[HSEsol] Ni1 Rh5 [#65], on the lattice of Rh5Pt: net spin moment = 0.7 μB/atom
[GGA-PBEsol] Co1 Hf1 Pt1 Zr1 [#216]: net spin moment = 0.0 μB/atom